Calculated properties

We ran r²SCAN+rVV10 on orthorhombic SnWO$_3$ (Cmcm, No. 63) and found that its E$_f$ is -1.8 eV per atom.